DFT results

Within PBEsol, palladium on the platinum site in Ca3Pt2In3 (P31m) (1 out of 6) is found to have an electronic density of states near the Fermi level (within about 0.4 eV) of 0.539 states/eV per atom. Within LDA, gold on the copper site (site 2 of 2) in BaSrCu (P1) (1 out of 12) (remark: doubtful: it includes the strain energy of another functional's geometry) is found to have a substitutional energy of -1.31 eV. Nickel on the palladium site in Ti6PdSb (Pm-3) (1 out of 4) was studied in r²SCAN+SOC, where its electronic density of states near the Fermi level (within about 0.4 eV) equals 1.058 states/eV per atom. Within HSE06, InGa2P3 (Pmn21) is found to have a computed width of the largest electronic gap close to E_F of 2.069 eV and a computed HOMO-LUMO gap of 2.069 eV. the BaCuCoF6 (100) surface (C2) (11.2 Å thick film) was studied in HISS, where its conduction band minimum below the vacuum level equals 4.51 eV. the Sc4TiIn5 (110) surface (P4/mmm) (8.8 Å thick film) was studied in LDA (remark: doubtful: it includes the strain energy of another functional's geometry), where its specific surface energy equals 1.31 J m⁻². the BaLa2Co (11-20) surface (R-3m) (8.1 Å thick film) was studied in r2SCAN, where its average nearest-neighbor distance ⟨d_NN⟩ equals 3.011 Å, its slab thickness between the outermost nuclei equals 7.343 Å and its shortest interatomic distance d_min equals 2.575 Å. Within r2SCAN, a neutral zirconium vacancy (site 2 of 2) in YHf2Zr3N6 (P-1) (36 atoms/cell) is found to have a mean outward relaxation of the nearest neighbours around the defect of 0.096 Å and a maximum host-atom displacement Δr_max of 0.163 Å.